Calculated properties

| compound | case | theory | remark | result |
|---|---|---|---|---|
| indium at the Σ11 (332)[1-10] symmetric tilt boundary of body-centered cubic Mo | substitutional at the most compressed Mo site, one solute per 0.93 nm² | r²SCAN | this method missed its lab check | E_seg vs. substitutional solute in bulk Mo (E_seg < 0: segregation favored) 0.34 eV |
| Ru at the Mo(110)/β-Si3N4(0001) coincidence interface | one impurity atom per 1.05 nm², near-coincidence match of 15:2 surface cells, in-plane rotation 19.5°, misfit accommodated by straining Si3N4 3.6% and 1.5% | GGA-PBEsol | not checked against measurements; an idealized interface, with no sites tried inside the Si3N4 | segregation energy at the preferred site with respect to the substitutional position in bulk Mo (negative = exothermic) -1.32 eV |